Computed values

We ran PBEsol (partly with r2SCAN force constants) + T-matrix and Boltzmann transport on aluminum on the carbon site (Al_C) in 4H-silicon carbide (4H phase, 1×10²⁰ cm⁻³ defects on C h sites, charge state -1, without free-carrier scattering, orientationally averaged) (remark: the same calculation in r2SCAN missed its lab check on dopants that give free carriers; the defect's scattering is probably a little low; from a small supercell, whose images affect the defect strongly) and found that its reduction of the lattice thermal conductivity at 300 K is 57 % and its added thermal resistivity at 300 K is 3.1 m K/kW.
When an extra Mg atom in amorphous TiSi (relaxed from the largest voids, mean over sites) is calculated with r2SCAN (remark: a learned potential made the glass), the Bader charge of Mg (at the easiest hop's saddle) is 1.51 e, the Bader volume of Mg (at the easiest hop's saddle) is 6.0 Å³, the magnetic moment of Mg (at the easiest hop's saddle) is 0.0 μB and the distance from Mg to its nearest atom (at the easiest hop's saddle) is 2.48 Å.
When a surface Si atom (bonded to Si and 4 Ti, and to Al of the adsorbate; 0.2 Å below the adsorbate-free surface's top heavy atom) beside reacted AlCl3 (inserted into a surface bond) on clean C54-TiSi2(001) (surface concentration Γ = 0.64 nm⁻²) is calculated with r2SCAN ΔSCF on r2SCAN+rVV10 geometries (remark: its lab check passed, but had no case like this; the thin slab distorts; the surface is metastable, as it has a lower form; other products may be lower), the core-level Si 2p3/2 binding energy (from the Fermi level, calibrated to one measured line) is 98.94 eV, the core-level Si 2p3/2 binding-energy shift (relative to the substrate's own line) is -0.04 eV, the initial-state part of the Si 2p3/2 shift (relative to the substrate's own line) is 0.08 eV and the final-state (screening) part of the Si 2p3/2 shift (relative to the substrate's own line) is -0.12 eV.
When Pd on Al's site in alpha-Al2O3 [R-3c] (in its lowest form at each charge) is calculated with HSE06 (remark: not checked against measurements), the transition level above valence band (0/-1) is 3.63 eV, the pressure coefficient of the transition level's height above the valence band (0/-1) is 21 meV/GPa and the pressure coefficient of the transition level's depth below the conduction band (0/-1) is 30 meV/GPa.
When the gas-phase reaction AlH2(NH2) → AlH + NH3 is calculated with ωB97M-V//PBE0-D3(BJ) (remark: not checked against measurements; the program warned about an electronic state), the activation enthalpy at 298 K (one step) is 301.4 kJ/mol, the Gibbs energy of activation at 298 K and 1 bar (one step) is 298 kJ/mol, the Gibbs energy of activation at 500 K and 1 bar (one step) is 297 kJ/mol and the Gibbs energy of activation at 700 K and 1 bar (one step) is 296 kJ/mol.
We ran r2SCAN+rVV10 on a parallel H-MoTe2 bilayer switching from AbA BcB to AbA CaC stacking by interlayer sliding (under -1% biaxial strain, stacking listed bottom to top, anions in uppercase) (remark: not checked against measurements) and found that its energy of a shear domain wall (Frenkel-Kontorova model) is 0.844 eV/nm, its energy of a tensile domain wall (Frenkel-Kontorova model) is 1.351 eV/nm and its width of a tensile domain wall (Frenkel-Kontorova model) is 6.17 nm.
When the N(CH3)2 adsorbate on the N/Ti-terminated TiN(100) facet is calculated with rev-vdW-DF2, the net Bader charge on the adsorbate is -0.51 e, the work function change on adsorption (one adsorbate per 1.07 nm²) is 0.06 eV and the highest harmonic wavenumber of the adsorbate is 2918 cm-1.
We ran r2SCAN on H_i defect in amorphous In-Zn oxide, cation ratio In:Zn = 1:2 (simulation cell of 156 atoms, sample ID 1, Fermi level at the conduction band bottom, energies vs. ½H2) (remark: a learned potential made the glass; not checked against measurements; the trap may ionise in a larger cell; includes a lasting rearrangement of the glass) and found that its formation energy at the most stable site (charge -1, as a hydroxyl beside two trapped electrons) is 0.89 eV.
We ran r2SCAN ΔSCF on r2SCAN+rVV10 geometries on a surface Cu atom (bonded to H and 9 Cu, and to Ge of the adsorbate; 0.1 Å above the adsorbate-free surface's top heavy atom) beside reacted GeH4 (split into GeH3 (on Cu) and H (on Cu)) on pristine Cu(111) (surface concentration Γ = 1.14 nm⁻²) (remark: its lab check passed, but had no case like this; other products may be lower) and found that its core-level Cu 2p3/2 binding energy (from the Fermi level, calibrated to one measured line) is 932.89 eV, its core-level Cu 2p3/2 binding-energy shift (relative to the substrate's own line) is 0.08 eV, its initial-state part of the Cu 2p3/2 shift (relative to the substrate's own line) is 0.09 eV and its final-state (screening) part of the Cu 2p3/2 shift (relative to the substrate's own line) is -0.01 eV.
We ran r2SCAN+rVV10 on the reaction [C5H4N]* + Hf(OtBu)4 → OtBu* + [C5H4N]Hf(OtBu)3* (Hf(OtBu)4 = tetrakis(tert-butoxo)hafnium) at a full inhibitor layer of pyridine (bound by pyridine → C5H4N* + ½ H2; 4.7 per nm²), less one molecule per cell, on bare W(110) surface (1.48 nm² supercell) (remark: not checked against measurements; from a constrained structure, not a true saddle) and found that its transition-state energy (relative to the separated reactants) is 2.54 eV and its activation barrier (from the adsorbed state) is 3.94 eV.
When atomic I adlayer on Al-terminated Al3Ti(110) (surface cell area 1.4 nm²) is calculated with RPBE//rev-vdW-DF2 (remark: not checked against measurements), the mean formation energy per adsorbate (0.7 per nm², against I2(g)) is -1.31 eV, the mean formation energy per adsorbate (2.1 per nm², against I2(g)) is -1.28 eV, the mean formation energy per adsorbate (2.9 per nm², against I2(g)) is -1.29 eV, the mean formation energy per adsorbate (3.6 per nm², against I2(g)) is -1.28 eV, the mean formation energy per adsorbate (4.3 per nm², against I2(g)) is -1.28 eV and the mean formation energy per adsorbate (5.0 per nm², against I2(g)) is -1.16 eV.
We ran rev-vdW-DF2 on r2SCAN+rVV10 geometries on single Sc adatom on a free-standing pristine 1T-ZrS2 monolayer (remark: the same calculation in r2SCAN+rVV10 missed its lab check; may not be converged) and found that its binding energy (at its deepest site, against the free atom, positive if bound) is 4.92 eV and its energy relative to the free atom (at the transition state for passing through) is -2.32 eV.
When Pt(cyclo[CH2CH2CHCHCH2CHCHCH])(CH3)2 adsorbed on Si-terminated PtSi(011) (axes b < a < c) is calculated with rev-vdW-DF2, the shortest bond from adsorbate Pt to surface Si is 2.47 Å, the shortest bond from adsorbate C to surface Si is 1.93 Å, the longest Pt-C bond length within the adsorbate is 2.38 Å and the longest C-C bond length within the adsorbate is 1.55 Å.
When rhenium on the silicon site (Re_Si) in beta-silicon nitride [P63/m] (overall spin moment 0 μB when the defect charge is -3, 1 μB when it is -4) is calculated with r2SCAN (remark: one charge is never the lowest (negative U); an unsure charge correction; such values missed their lab check), the relaxation energy (charge -3, from the geometry of charge -4) is 1.08 eV, the Huang Rhys factor (charge -3, from the geometry of charge -4) is 23, the effective phonon energy (charge -3, along the -3/-4 configuration coordinate) is 41 meV, the relaxation energy (charge -4, from the geometry of charge -3) is 1.16 eV, the Huang Rhys factor (charge -4, from the geometry of charge -3) is 20 and the effective phonon energy (charge -4, along the -3/-4 configuration coordinate) is 52 meV.
We ran r2SCAN + Boltzmann transport with a constant relaxation time on IrMg3 [P63/mmc] (cell and coordinates from the r²SCAN meta-GGA) (remark: this method missed its lab check on Hall coefficients for a constant mean free path) and found that its ordinary weak-field Hall coefficient at 295 K (negative if electron-like) (field along a) is 2.03 ×10⁻¹⁰ m³/C, its ordinary weak-field Hall coefficient at 295 K (negative if electron-like) (field along c) is 4.43 ×10⁻¹⁰ m³/C and its ordinary weak-field Hall coefficient at 295 K (negative if electron-like) (averaged over directions) is 2.83 ×10⁻¹⁰ m³/C.
When an aluminum interstitial (Al_i) in wurtzite aluminum nitride (ground-state structure at each charge state q) is calculated with HSE06 (remark: not checked against measurements), the relaxation volume (charge +1, Fermi level at the valence band top) is 17.5 Å³, the relaxation volume (charge +1, Fermi level at the conduction band bottom) is 24.5 Å³, the slope of the formation energy with tensile biaxial strain in the (001) plane (charge +1, Fermi level at the valence band top) is 5 meV/%, the slope of the formation energy with tensile strain under uniaxial stress along [100] (charge +1, Fermi level at the valence band top, minimum over orientations) is -53 meV/% and the slope of the formation energy with tensile strain under uniaxial stress along [100] (charge +1, Fermi level at the valence band top, maximum over orientations) is 29 meV/%.
We ran RPBE on r2SCAN geometries on the recoil ejection of Ge from the surface of clean Si0.5Ge0.5(100)-p(2×2) surface with buckled dimers (kick along the outward normal to the Ge atom, which has 2 Ge-Ge and 1 Ge-Si bonds to the surface and is outermost, 1.22 nm² cell at 0 K) (remark: not checked against measurements) and found that its frozen-atom removal energy (to take neutral Ge far away with every atom frozen) is 4.74 eV.
We ran rev-vdW-DF2 on BuNH2 adsorbed on bare Mo(110) (intact molecule, surface coverage 0.89 nm^-2) (remark: the same calculation in r2SCAN+rVV10 missed its lab check) and found that its adsorption energy (negative if bound) is -1.50 eV.
We ran PBEsol on H at the coincidence interface of Mo(110) with Ta-terminated WC-type TaN(0001) (one solute atom per 1.05 nm², matched at 15:14 surface cells, rotated by 0.4°, TaN strained by 1.4% and -0.7%) (remark: not checked against measurements; an idealized interface, with no sites tried inside the TaN) and found that its segregation energy from an interstitial site in bulk Mo (negative if bound) (most stable site) is -0.85 eV.
When the initial uptake of bis(ethylbenzene)molybdenum after the inhibitor (dimethylamino)trimethylsilane (100 Pa; a layer with a one-molecule gap in each cell wherever it stays) on bare TiN(100) versus amorphous SiO2 with 4.1 OH per nm² (precursor at 10 Pa) is calculated with transition-state theory on r2SCAN+rVV10 (no better than guessing on published processes) (remark: this method missed its lab check on sticking probabilities; first steps on ideal surfaces, not a film's selectivity; one patch of a glass that a learned potential made; the slab has a lower form; this approach missed its lab check on selectivity; uptake on SiO2 is rough; uptake on TiN(100) may be too high), the log10 of the uptake rate on TiN(100) over that on SiO2 (250 °C) is 18.1.
When the reaction [C4H9S]* + RuCp2 → C5H5* + [C4H9S]Ru(C5H5) (RuCp2 = bis(cyclopentadienyl)ruthenium) at a full inhibitor layer of butanethiol (bound by BuSH → C4H9S* + ½ H2; 5.7 per nm²) on bare Ru(0001) surface (surface cell area 1.57 nm², p = 10 Pa) is calculated with transition-state theory on rev-vdW-DF2//r2SCAN+rVV10 (remark: not checked against measurements; a higher saddle may lie on the way; an inhibitor lifts off the surface, over an unknown barrier; from a constrained structure, not a true saddle; includes a rearrangement of the surface; the top may be a constrained point on the way into the layer; with estimated vibrations), the log10 of the net rate per site in s⁻¹, ignoring competing reactions (150 °C) is -46.2, the log10 of the net rate per site in s⁻¹, ignoring competing reactions (250 °C) is -37.5 and the log10 of the net rate per site in s⁻¹, ignoring competing reactions (350 °C) is -31.5.
When SiMe3Cl adsorbed on fluorinated monoclinic HfO2(001), with 7.6 bridging F per nm² (intact molecule, surface coverage 0.95 nm^-2) is calculated with rev-vdW-DF2//r2SCAN+rVV10 (remark: not checked against measurements; one of several forms of this termination; the surface is metastable, as it has a lower form; at best metastable, as a reacted form is lower in r2SCAN+rVV10), the adsorption energy (negative if bound) is -0.68 eV.
We ran r2SCAN+rVV10 on layered hexagonal Al0.75Sc0.25N alloyed with B (8.33% of the cation sublattice), flat layers imposed (on a wurtzite-phase (0001) template at -1% epitaxial strain, single quasirandom Al32Sc12B4N48 supercell) (remark: not checked against measurements) and found that its energy relative to the wurtzite film is 247.5 meV per formula unit.
We ran HSE06-D3//r2SCAN+rVV10 on MoO2Cl2 adsorbed on Si(111), with one CH3 on each top Si atom (coverage 0.87 per nm², intact) (remark: not checked against measurements; the gap nearly closes, so it's sensitive to the cell and method) and found that its adsorption energy (negative if bound) is -0.42 eV.